Al3AuCa3Ge2 (P31m), neutral Ge on the Al site (Ge_Al), 27-atom host supercell
functional: DFT (LDA)
D(E) averaged from about 0.4 eV below to about 0.4 eV above E_F: 0.246 states/eV per atom